Calculated properties

[transition-state theory on HSE06-D3(BJ)//r2SCAN+rVV10] amorphous HfO2 with 6.7 OH per nm², Hf(NO3)4 adsorbed on a full inhibitor layer of butanethiol (bound by BuSH + OH* → C4H9S* + H2O; 3.3 per nm²), less one molecule per cell,, 1.19 nm² cell (remark: not checked against measurements; one patch of a glass that a learned potential made; with estimated vibrations): Arrhenius activation energy for molecular desorption (250 °C) = 1.56 eV, log10 of the molecular desorption rate constant in s⁻¹ at 150 °C = 0.8, log10 of the molecular desorption rate constant in s⁻¹ at 250 °C = 4.3, log10 of the molecular desorption rate constant in s⁻¹ at 350 °C = 6.7